When polar orthorhombic (Pca21) ZrO2 with Y on 6.25% of the cation sites, compensating vacancies on 1.56% of the O sites and uncompensated vacancies on 3.12% of the O sites (stress-free, one quasi-random Zr30Y2O61 cell, lowest unconstrained path found for polarization reversal in 32 formula units) is calculated with r2SCAN+rVV10 (remark: not checked against measurements; the saddle is unconfirmed; a path that begins at a vacancy wasn't tried), the transition-state energy for polarization switching, relative to the initial polar state is 43.5 meV per formula unit.
When a (001) superlattice of anatase TiO2 and SiO2 (3 and 1 cation planes in turn, stress-free, space group C2, the ideal anatase cell's axes a ≤ b, single domain at 0 K and fixed strain) is calculated with r2SCAN+rVV10 with PBEsol's Born charges and ε∞ (remark: this method missed its lab check), the lowest eigenvalue of ε(0) is 14.0, the intermediate principal component of the diagonalized static dielectric tensor is 19.9 and the largest principal zero-frequency dielectric constant is 23.2.
When the reaction Pd(PF3)(g) + e⁻ → Pd⁺(g) + PF3(g) + 2e⁻ is calculated with PBE0-D3(BJ)//ωB97X-D3(BJ) (remark: not checked against measurements), the thermochemical threshold at 0 K is 10.32 eV.
When the reaction Ru(acac)3* → Ru(CH3C(O)CHC(CH2)O)(acac)2* + H* on Ru(0001) precovered with 1.3 acac per nm² (1.59 nm² cell, acac: acetylacetonate) is calculated with rev-vdW-DF2, the r(C···H) of the scissile bond in the transition structure is 1.46 Å, the magnitude of the imaginary frequency at the transition state in the rigid-slab approximation is 773 1/cm, the q_Bader(ads) at the TS is -1.11 e and the ZPVE correction to the forward barrier height is -0.08 eV.
When substitutional Pt at the Mo site 2.3 Å below the Mo/Si-terminated (110) surface of tetragonal MoSi2 is calculated with BEEF-vdW on rescaled rev-vdW-DF2 geometries (remark: the same calculation in rev-vdW-DF2 missed its lab check on pure metals), the reaction energy ΔE for host + Pt(s) → Pt-substituted host + Mo(s) is 1.56 eV and the E_seg (vs. equivalent site 4.6 Å deep, negative when this site is preferred) is -0.43 eV.
When Si in place of one Cu atom 2.1 Å below the Cu(111) surface is calculated with BEEF-vdW on rescaled rev-vdW-DF2 geometries (remark: the same calculation in rev-vdW-DF2 missed its lab check on pure metals), the reaction energy ΔE for host + Si(s) → Si-substituted host + Cu(s) is -0.11 eV and the E_seg (vs. equivalent site 4.1 Å deep, negative when this site is preferred) is 0.09 eV.
When the etch step *AlF + HF(g) → *AlF-F + H (on 1 N) (HF splitting its H-F bond) on AlN(10-10), with one F on each top Al and one H on each top N (0.93 nm² cell) is calculated with HSE06-D3(BJ)//r2SCAN+rVV10 (remark: not checked against measurements; a higher saddle may lie on the way; the saddle covers only a later part of the step; the saddle covers only part of the step), the back-reaction barrier is 1.04 eV.
We ran r2SCAN-D4//PBE0-D3(BJ) on the gas-phase reaction SnF4(AsH3) → SnF4 + AsH3 (remark: not checked against measurements) and found that its bond dissociation energy at 298 K (as an enthalpy) is 45.6 kJ/mol.
We ran r2SCAN on polar orthorhombic (Pca21) HfO2 with Sr on 3.12% of the cation sites and compensating vacancies on 1.56% of the O sites ((111) film at -2% biaxial strain, one quasi-random Hf31SrO63 cell, single domain, axis 1 the long one and 3 along the polarization as counted from fluorite) (remark: not checked against measurements) and found that its stress-form piezoelectric constant (e33) is -1.61 C/m2, its stress-form piezoelectric constant (e31) is -1.35 C/m2, its stress-form piezoelectric constant (e32) is -1.65 C/m2, its stress-form piezoelectric constant (e15) is -0.19 C/m2 and its stress-form piezoelectric constant (e24) is 0.61 C/m2.
We ran transition-state theory on optB88-vdW//r2SCAN+rVV10 on the reaction Mo(NtBu)2(NMe2)2 → Mo(NtBu)(NMe2)2* + NtBu* (Mo(NtBu)2(NMe2)2 = bis(tert-butylimido)bis(dimethylamido)molybdenum) at a full inhibitor layer of bis(dimethylamino)dimethylsilane (bound by SiMe2(NMe2)2 → SiC6H17N2* + ½ H2; 2.0 per nm²) on bare Mo(110) (1.54 nm² cell, gas at 10 Pa) (remark: not checked against measurements; from a constrained structure, not a true saddle; its electronic state is in doubt; the final products' energy is unknown; with estimated vibrations) and found that its log₁₀ of the net reaction rate per surface site (s⁻¹) at 150 °C, side reactions ignored is -68.9, its log₁₀ of the net reaction rate per surface site (s⁻¹) at 250 °C, side reactions ignored is -57.0 and its log₁₀ of the net reaction rate per surface site (s⁻¹) at 350 °C, side reactions ignored is -48.8.
When an O atom (bonded to 1 In and 3 Zn; 3.87 Å from the defect) at an O vacancy holding two H (charge +2; as one H on metal and a hydroxyl; the missing O was bonded to 2 In and 1 Ga; nearest metals Ga at 1.7 Å, In at 2.1 Å, Zn at 3.2 Å, In at 3.3 Å and Zn at 3.4 Å) in amorphous In-Ga-Zn oxide (In:Ga:Zn = 5:1:6) is calculated with r2SCAN (remark: not checked against measurements; a learned potential made the glass; without the cell's charged background, about 0.2 eV higher per unit of positive charge; with the core hole its sign may differ), the O 1s XPS binding energy shift (initial-state approximation) referenced to the mean of all O sites in the defect-free film is 0.06 eV and the change in the atom's initial-state O 1s binding energy on introducing the defect is 0.02 eV.
When gaseous CoCl(CO)3 (name: tricarbonylchlorocobalt) is calculated with ωB97M-V//ωB97X-D3(BJ) (remark: a ground state's spin is unsure), the ground-state 2S + 1 value is 3.
When rutile-type TiO2 with 2 substitutional Al on the Ti sublattice and 1 vacancy on the O sublattice per 8-formula-unit cell (lowest arrangement found, (101) film clamped to the lattice of IrO2, space group P1, the ideal rutile cell's axes) is calculated with PBEsol (remark: not checked against measurements), the unit cell parameter a is 4.598 Å, the unit-cell edge length b is 4.473 Å, the unit cell parameter c is 2.954 Å, the volume per formula unit is 30.37 Å3 and the maximum deviation of the cell angles from 90° is 1.8 deg.
We ran ωB97M-V//ωB97X-D3(BJ) on gaseous Mo(CO)2(CNMe)⁺ (cation of: dicarbonyl(methyl isocyanide)molybdenum) (remark: a ground state's spin is unsure) and found that its ground-state 2S + 1 value is 2.
We ran r2SCAN on a Zn atom (bonded to 4 O at 1.81 to 2.16 Å) in amorphous Ga-Zn oxide (Ga:Zn = 2:1) (defect-free, quenched sample 2) (remark: such values missed their lab check; a learned potential made the glass) and found that its QCC C_Q for Zn-67 is -42.0 MHz and its EFG tensor asymmetry is 0.27.
When tetragonal (P42/nmc) Hf0.5Zr0.5O2 with Ti on 6.25% of the cation sites (clamped to the polar phase's (111) plane at -2% biaxial strain, in its own lowest orientation, one quasi-random Hf15Zr15Ti2O64 cell) is calculated with PBEsol (remark: the same calculation in r2SCAN+rVV10 missed its lab check; the tetragonal cell is distorted, and is tetragonal only on average), the energy referenced to the polar Pca21 film is -1.3 meV per formula unit.
When polar orthorhombic (Pca21) ZrO2 with Sc on 6.25% of the cation sites and compensating vacancies on 1.56% of the O sites ((111) film at +1% biaxial strain, one quasi-random Zr30Sc2O63 cell) is calculated with HSE06 on r2SCAN+rVV10 geometries (remark: not checked against measurements), the computed bandgap energy (counting any defect levels) is 4.95 eV.
We ran LAK on r2SCAN geometries on the 54 In atoms in amorphous In-Ga oxide (In:Ga = 3:1) (defect-free, quenched sample 1) (remark: such values missed their lab check, which had only other elements; a learned potential made the glass) and found that its average magnitude of the ¹¹⁵In quadrupole coupling constant C_Q over all In atoms is 196 MHz, its average magnitude of C_Q(¹¹⁵In) for the 20 In atoms bonded to 5 O is 187 MHz and its average magnitude of C_Q(¹¹⁵In) for the 31 In atoms bonded to 6 O is 202 MHz.
We ran rev-vdW-DF2 on Al(CH3)3F adsorbed on F-precovered (16.7 nm⁻²) Al-terminated RuAl(100) (1.07 nm² cell) (remark: the surface itself rearranges; an adsorbed state may be short-lived; the search may have missed a lower arrangement of the layer) and found that its nearest surface Al distance from adsorbate F is 1.75 Å, its longest aluminum-carbon bond length in the adsorbate is 2.00 Å and its d_Al–F of the adsorbed species is 1.93 Å.
We ran LC-ωPBE-D3(BJ)/SMD//B3LYP-D4 with no outer waters on the aqueous conversion of [NbO2(OH)3]²⁻ (distorted trigonal bipyramidal, singlet) to [NbO(OH)5]²⁻ (octahedral, singlet) (balanced by liquid water) (remark: not checked against measurements) and found that its standard-state Gibbs free energy change (25 °C) is 9.0 kJ/mol.
When the reaction [C6H4N3]* + HfCl4 → Cl* + [C6H4N3]HfCl3 at a full inhibitor layer of benzotriazole (bound by benzotriazole + OH* → C6H4N3* + H2O; 2.1 per nm²), less one molecule per cell, on amorphous SiO2 with 4.1 OH/nm² (1.45 nm² cell) is calculated with HSE06-D3(BJ)//r2SCAN+rVV10 (remark: not checked against measurements; one patch of a glass that a learned potential made; the reference layer relaxed to a lower form; the slab has a lower form), the reaction energy with the products still adsorbed, referenced to the separated reactants is -0.27 eV and the ΔE, separated reactants → separated products is 0.75 eV.
When gaseous SiH2(C2H4) (name: (ethylene)dihydridosilicon) is calculated with ωB97X-D3(BJ), the vibrational zero-point energy is 1.912 eV.
When the second intermediate in the aqueous cleavage of the Si-O bond of Si(OH)2-O in the ring Si(OH)2O(SiH2O)4 (a cluster model of SiO2) by water (3 further explicit waters, in pure water, associative path; at this point: adduct) is calculated with ωB97M-V/SMD//B3LYP-D4, the Si-O Wiberg bond order (bond to the leaving group) is 0.48, the intrinsic atomic orbital partial charge on the central silicon atom is 1.86 e and the leaving-oxygen IAO charge is -0.97 e.
When the loss of Cl⁻ from Al(SiCl3)Cl2 on gas-phase electron attachment to leave neutral Al(SiCl3)Cl is calculated with ωB97M-V//ωB97X-D3(BJ) (remark: not checked against measurements), the thermochemical threshold at 0 K is 1.38 eV.